First-principles data

r2SCAN+rVV10 predicts that hexagonal NdGa₂(101̄1) on orthorhombic PdS₂(001) (remark: this method failed a lab check: work of separation) has a work of separation of 1.16 J/m².

r2SCAN with HSE06 band edges predicts that a CoCu gate on a-HfSiO₄ (remark: a learned potential made the glass; doubtful) has a hole barrier of 4.37 eV.

r2SCAN predicts that Ga₃Mn₂ [P4/m, No. 83] has a magnetic moment of 0.0 μB/atom.

r2SCAN+rVV10 gives R-3m Bi(0001) on R-3m LaCuO2(01-12) a shortest distance across of 3.00 Å and an interface dipole of 0.522 eV.